{"compound": "LiTaO3", "space_group": "P-1", "system": "electrons", "method": "HSE06+SOC", "Seebeck coefficient at 300 K and a carrier concentration of 1e+18 cm⁻³ [μV K⁻¹]": -779, "Seebeck coefficient at 300 K and a carrier concentration of 1e+19 cm⁻³ [μV K⁻¹]": -580, "Seebeck coefficient at 300 K and a carrier concentration of 1e+20 cm⁻³ [μV K⁻¹]": -383, "Seebeck coefficient at 300 K and a carrier concentration of 1e+21 cm⁻³ [μV K⁻¹]": -191}
{"compound": "Sc2TiO5", "space_group": "Cmc21", "system": "electrons", "method": "r2SCAN+SOC", "Seebeck coefficient at 300 K and a carrier concentration of 1e+18 cm⁻³ [μV K⁻¹]": -726, "Seebeck coefficient at 300 K and a carrier concentration of 1e+19 cm⁻³ [μV K⁻¹]": -528, "Seebeck coefficient at 300 K and a carrier concentration of 1e+20 cm⁻³ [μV K⁻¹]": -331, "Seebeck coefficient at 300 K and a carrier concentration of 1e+21 cm⁻³ [μV K⁻¹]": -143}
{"compound": "Sc2Te3", "space_group": "P-31c, trigonal", "system": "electron transport", "method": "r2SCAN+SOC", "remark": "The undoped crystal's own electrons and holes change the coefficient by 10 μV/K or more up to 10¹⁹ per cm³ at 300 K, up to 10²⁰ at 600 K and up to 10²⁰ at 900 K, and the second set's often at heavier doping and lower temperature too. Those values, of which some even have their sign reversed, hang on the gap, and on giving electrons and holes the same relaxation time. r2SCAN usually makes a gap too narrow. HSE06 gives these bands a gap of 0.54 eV", "Seebeck coefficient at 300 K and a carrier concentration of 1e+18 cm⁻³ [μV K⁻¹]": -84, "Seebeck coefficient at 300 K and a carrier concentration of 1e+19 cm⁻³ [μV K⁻¹]": -429, "Seebeck coefficient at 300 K and a carrier concentration of 1e+20 cm⁻³ [μV K⁻¹]": -255, "Seebeck coefficient at 300 K and a carrier concentration of 1e+21 cm⁻³ [μV K⁻¹]": -81}
{"compound": "Sr5OS4", "space_group": "I4, tetragonal", "system": "valence-band holes", "method": "HSE06+SOC", "Seebeck coefficient at 300 K and a carrier concentration of 1e+18 cm⁻³ [μV K⁻¹]": 542, "Seebeck coefficient at 300 K and a carrier concentration of 1e+19 cm⁻³ [μV K⁻¹]": 348, "Seebeck coefficient at 300 K and a carrier concentration of 1e+20 cm⁻³ [μV K⁻¹]": 179, "Seebeck coefficient at 300 K and a carrier concentration of 1e+21 cm⁻³ [μV K⁻¹]": 76}
{"compound": "Sc2Se3O9", "space_group": "P63/m, hexagonal", "system": "valence-band holes", "method": "HSE06+SOC", "remark": "The holes are so heavy that they may hop rather than move in bands, which the calculation assumes", "Seebeck coefficient at 300 K and a carrier concentration of 1e+18 cm⁻³ [μV K⁻¹]": 774, "Seebeck coefficient at 300 K and a carrier concentration of 1e+19 cm⁻³ [μV K⁻¹]": 575, "Seebeck coefficient at 300 K and a carrier concentration of 1e+20 cm⁻³ [μV K⁻¹]": 376, "Seebeck coefficient at 300 K and a carrier concentration of 1e+21 cm⁻³ [μV K⁻¹]": 173}
{"compound": "CaGeO3 perovskite", "space_group": "Pnma, orthorhombic", "system": "electron transport", "method": "r2SCAN+SOC", "Seebeck coefficient at 300 K and a carrier concentration of 1e+18 cm⁻³ [μV K⁻¹]": -406, "Seebeck coefficient at 300 K and a carrier concentration of 1e+19 cm⁻³ [μV K⁻¹]": -215, "Seebeck coefficient at 300 K and a carrier concentration of 1e+20 cm⁻³ [μV K⁻¹]": -69}
{"compound": "SnCdCu2Te2S2", "space_group": "Fmm2, orthorhombic", "system": "electron transport", "method": "HSE06+SOC", "Seebeck coefficient at 300 K and a carrier concentration of 1e+18 cm⁻³ [μV K⁻¹]": -266, "Seebeck coefficient at 300 K and a carrier concentration of 1e+19 cm⁻³ [μV K⁻¹]": -130, "Seebeck coefficient at 300 K and a carrier concentration of 1e+20 cm⁻³ [μV K⁻¹]": -48}
{"compound": "KNOF2", "space_group": "Pnma, orthorhombic", "system": "electron transport", "method": "HSE06+SOC", "remark": "The electrons are so heavy that they may hop rather than move in bands, which the calculation assumes", "Seebeck coefficient at 300 K and a carrier concentration of 1e+18 cm⁻³ [μV K⁻¹]": -745, "Seebeck coefficient at 300 K and a carrier concentration of 1e+19 cm⁻³ [μV K⁻¹]": -547, "Seebeck coefficient at 300 K and a carrier concentration of 1e+20 cm⁻³ [μV K⁻¹]": -350, "Seebeck coefficient at 300 K and a carrier concentration of 1e+21 cm⁻³ [μV K⁻¹]": -164}
{"compound": "Zn3O9S2", "space_group": "P21/m, monoclinic", "system": "valence-band holes", "method": "r2SCAN+SOC", "Seebeck coefficient at 300 K and a carrier concentration of 1e+18 cm⁻³ [μV K⁻¹]": 618, "Seebeck coefficient at 300 K and a carrier concentration of 1e+19 cm⁻³ [μV K⁻¹]": 420, "Seebeck coefficient at 300 K and a carrier concentration of 1e+20 cm⁻³ [μV K⁻¹]": 229, "Seebeck coefficient at 300 K and a carrier concentration of 1e+21 cm⁻³ [μV K⁻¹]": 72}
{"compound": "orthorhombic NiTiSi", "space_group": "Pnma, orthorhombic", "system": "electron transport", "method": "HSE06+SOC", "Seebeck coefficient at 300 K and a carrier concentration of 1e+18 cm⁻³ [μV K⁻¹]": -18, "Seebeck coefficient at 300 K and a carrier concentration of 1e+19 cm⁻³ [μV K⁻¹]": -19, "Seebeck coefficient at 300 K and a carrier concentration of 1e+20 cm⁻³ [μV K⁻¹]": -27, "Seebeck coefficient at 300 K and a carrier concentration of 1e+21 cm⁻³ [μV K⁻¹]": -23}
{"compound": "α-Na2S2", "space_group": "P-62m, hexagonal", "system": "electron transport", "method": "r2SCAN+SOC", "remark": "The undoped crystal's own electrons and holes change the coefficient by 10 μV/K or more up to 10¹⁸ per cm³ at 900 K, and the second set's often at heavier doping and lower temperature too. Those values hang on the gap, and on giving electrons and holes the same relaxation time. r2SCAN usually makes a gap too narrow. HSE06 gives these bands a gap of 1.89 eV", "Seebeck coefficient at 300 K and a carrier concentration of 1e+18 cm⁻³ [μV K⁻¹]": -511, "Seebeck coefficient at 300 K and a carrier concentration of 1e+19 cm⁻³ [μV K⁻¹]": -317, "Seebeck coefficient at 300 K and a carrier concentration of 1e+20 cm⁻³ [μV K⁻¹]": -152, "Seebeck coefficient at 300 K and a carrier concentration of 1e+21 cm⁻³ [μV K⁻¹]": -77}
{"compound": "ScCuSrS3", "space_group": "Cmcm, orthorhombic", "system": "valence-band holes", "method": "r2SCAN+SOC", "remark": "The undoped crystal's own electrons and holes change the coefficient by 10 μV/K or more up to 10¹⁸ per cm³ at 900 K, and the second set's often at heavier doping and lower temperature too. Those values hang on the gap, and on giving electrons and holes the same relaxation time. r2SCAN usually makes a gap too narrow. HSE06 gives these bands a gap of 1.88 eV", "Seebeck coefficient at 300 K and a carrier concentration of 1e+18 cm⁻³ [μV K⁻¹]": 493, "Seebeck coefficient at 300 K and a carrier concentration of 1e+19 cm⁻³ [μV K⁻¹]": 299, "Seebeck coefficient at 300 K and a carrier concentration of 1e+20 cm⁻³ [μV K⁻¹]": 139, "Seebeck coefficient at 300 K and a carrier concentration of 1e+21 cm⁻³ [μV K⁻¹]": 59}
{"compound": "RbLi2B3H12", "space_group": "P6222, hexagonal", "system": "electron transport", "method": "r2SCAN+SOC", "Seebeck coefficient at 300 K and a carrier concentration of 1e+18 cm⁻³ [μV K⁻¹]": -415, "Seebeck coefficient at 300 K and a carrier concentration of 1e+19 cm⁻³ [μV K⁻¹]": -221, "Seebeck coefficient at 300 K and a carrier concentration of 1e+20 cm⁻³ [μV K⁻¹]": -67, "Seebeck coefficient at 300 K and a carrier concentration of 1e+21 cm⁻³ [μV K⁻¹]": -10}
{"compound": "Zn4SeS3", "space_group": "R3m, rhombohedral", "system": "valence-band holes", "method": "r2SCAN+SOC", "Seebeck coefficient at 300 K and a carrier concentration of 1e+18 cm⁻³ [μV K⁻¹]": 454, "Seebeck coefficient at 300 K and a carrier concentration of 1e+19 cm⁻³ [μV K⁻¹]": 258, "Seebeck coefficient at 300 K and a carrier concentration of 1e+20 cm⁻³ [μV K⁻¹]": 84, "Seebeck coefficient at 300 K and a carrier concentration of 1e+21 cm⁻³ [μV K⁻¹]": 32}
{"compound": "Ag2HgSiSe3S", "space_group": "Cm", "system": "holes", "method": "r2SCAN+SOC", "remark": "The undoped crystal's own electrons and holes change the coefficient by 10 μV/K or more up to 10¹⁸ per cm³ at 600 K and up to 10¹⁹ at 900 K, and the second set's often at heavier doping and lower temperature too. Those values, of which some even have their sign reversed, hang on the gap, and on giving electrons and holes the same relaxation time. r2SCAN usually makes a gap too narrow. HSE06 gives these bands a gap of 1.21 eV", "Seebeck coefficient at 300 K and a carrier concentration of 1e+18 cm⁻³ [μV K⁻¹]": 515, "Seebeck coefficient at 300 K and a carrier concentration of 1e+19 cm⁻³ [μV K⁻¹]": 322, "Seebeck coefficient at 300 K and a carrier concentration of 1e+20 cm⁻³ [μV K⁻¹]": 158, "Seebeck coefficient at 300 K and a carrier concentration of 1e+21 cm⁻³ [μV K⁻¹]": 53}
{"compound": "Bi4Te5S", "space_group": "Cm, monoclinic", "system": "electron transport", "method": "HSE06+SOC", "Seebeck coefficient at 300 K and a carrier concentration of 1e+18 cm⁻³ [μV K⁻¹]": -66, "Seebeck coefficient at 300 K and a carrier concentration of 1e+19 cm⁻³ [μV K⁻¹]": -128, "Seebeck coefficient at 300 K and a carrier concentration of 1e+20 cm⁻³ [μV K⁻¹]": -41}
{"compound": "RbOH", "space_group": "Cmc21, orthorhombic", "system": "valence-band holes", "method": "r2SCAN+SOC", "Seebeck coefficient at 300 K and a carrier concentration of 1e+18 cm⁻³ [μV K⁻¹]": 672, "Seebeck coefficient at 300 K and a carrier concentration of 1e+19 cm⁻³ [μV K⁻¹]": 474, "Seebeck coefficient at 300 K and a carrier concentration of 1e+20 cm⁻³ [μV K⁻¹]": 277, "Seebeck coefficient at 300 K and a carrier concentration of 1e+21 cm⁻³ [μV K⁻¹]": 96}
{"compound": "Ag5PTe2S4", "space_group": "Amm2, orthorhombic", "system": "electron transport", "method": "r2SCAN+SOC", "remark": "The undoped crystal's own electrons and holes change the coefficient by 10 μV/K or more up to 10²⁰ per cm³ at 300 K, up to 10²⁰ at 600 K and up to 10²⁰ at 900 K, and the second set's often at heavier doping and lower temperature too. Those values hang on the overlap, and on giving electrons and holes the same relaxation time. r2SCAN can close a real gap. HSE06 gives these bands a gap of 0.16 eV", "Seebeck coefficient at 300 K and a carrier concentration of 1e+18 cm⁻³ [μV K⁻¹]": -133, "Seebeck coefficient at 300 K and a carrier concentration of 1e+19 cm⁻³ [μV K⁻¹]": -134, "Seebeck coefficient at 300 K and a carrier concentration of 1e+20 cm⁻³ [μV K⁻¹]": -105, "Seebeck coefficient at 300 K and a carrier concentration of 1e+21 cm⁻³ [μV K⁻¹]": 0}
{"compound": "RbAuBr4", "space_group": "P21/c", "system": "electrons", "method": "HSE06+SOC", "Seebeck coefficient at 300 K and a carrier concentration of 1e+18 cm⁻³ [μV K⁻¹]": -709, "Seebeck coefficient at 300 K and a carrier concentration of 1e+19 cm⁻³ [μV K⁻¹]": -510, "Seebeck coefficient at 300 K and a carrier concentration of 1e+20 cm⁻³ [μV K⁻¹]": -312, "Seebeck coefficient at 300 K and a carrier concentration of 1e+21 cm⁻³ [μV K⁻¹]": -108}
{"compound": "KIn3Cr2O14H6", "space_group": "R-3m, rhombohedral", "system": "valence-band holes", "method": "r2SCAN+SOC", "Seebeck coefficient at 300 K and a carrier concentration of 1e+18 cm⁻³ [μV K⁻¹]": 580, "Seebeck coefficient at 300 K and a carrier concentration of 1e+19 cm⁻³ [μV K⁻¹]": 382, "Seebeck coefficient at 300 K and a carrier concentration of 1e+20 cm⁻³ [μV K⁻¹]": 188, "Seebeck coefficient at 300 K and a carrier concentration of 1e+21 cm⁻³ [μV K⁻¹]": 25}
{"compound": "reidite (ZrSiO4)", "system": "valence-band holes", "method": "r2SCAN+SOC", "Seebeck coefficient at 300 K and a carrier concentration of 1e+18 cm⁻³ [μV K⁻¹]": 708, "Seebeck coefficient at 300 K and a carrier concentration of 1e+19 cm⁻³ [μV K⁻¹]": 510, "Seebeck coefficient at 300 K and a carrier concentration of 1e+20 cm⁻³ [μV K⁻¹]": 314, "Seebeck coefficient at 300 K and a carrier concentration of 1e+21 cm⁻³ [μV K⁻¹]": 137}
{"compound": "Ba2NF", "space_group": "R-3m, rhombohedral", "system": "electron transport", "method": "HSE06+SOC", "Seebeck coefficient at 300 K and a carrier concentration of 1e+18 cm⁻³ [μV K⁻¹]": -524, "Seebeck coefficient at 300 K and a carrier concentration of 1e+19 cm⁻³ [μV K⁻¹]": -327, "Seebeck coefficient at 300 K and a carrier concentration of 1e+20 cm⁻³ [μV K⁻¹]": -146, "Seebeck coefficient at 300 K and a carrier concentration of 1e+21 cm⁻³ [μV K⁻¹]": -39}
{"compound": "Ti2Sc2O7", "space_group": "C2/m, monoclinic", "system": "valence-band holes", "method": "r2SCAN+SOC", "Seebeck coefficient at 300 K and a carrier concentration of 1e+18 cm⁻³ [μV K⁻¹]": 699, "Seebeck coefficient at 300 K and a carrier concentration of 1e+19 cm⁻³ [μV K⁻¹]": 501, "Seebeck coefficient at 300 K and a carrier concentration of 1e+20 cm⁻³ [μV K⁻¹]": 307, "Seebeck coefficient at 300 K and a carrier concentration of 1e+21 cm⁻³ [μV K⁻¹]": 137}
{"compound": "YB2C2", "space_group": "P4/mbm, tetragonal", "system": "electron transport", "method": "HSE06+SOC", "Seebeck coefficient at 300 K and a carrier concentration of 1e+18 cm⁻³ [μV K⁻¹]": -4, "Seebeck coefficient at 300 K and a carrier concentration of 1e+19 cm⁻³ [μV K⁻¹]": -4, "Seebeck coefficient at 300 K and a carrier concentration of 1e+20 cm⁻³ [μV K⁻¹]": -4, "Seebeck coefficient at 300 K and a carrier concentration of 1e+21 cm⁻³ [μV K⁻¹]": -4}